Calculations on the second transition state in the aqueous cleavage of the B-O bond of B(OH)2-OB(OH)2 (a cluster model of B2O3) by acid hydrolysis with H3O⁺ (3 further explicit waters, etchant at 1 mol/L, associative path; at this point: H transfer) with B3LYP-D4/C-PCM yield a B-O distance (bond to the leaving group) of 1.540 Å and a magnitude of the imaginary frequency of 543 cm-1.

Calculations on the first intermediate in the aqueous cleavage of the B-O bond of B(OH)2-OSi(OH)3 (a cluster model of borosilicate glass) by H2O2 (keeping its O-O bond) (3 further explicit waters, etchant at 1 mol/L, associative path; at this point: adduct) with B3LYP-D4/C-PCM yield a B-O distance (bond to the leaving group) of 1.453 Å.